Crystal	Symmetry	System	Functional	Band gap calculated with PBEsol+U+V [eV]
SrNi4O8	R-3m	element: Ni	PBEsol+U+V (U and V by linear response)	0.52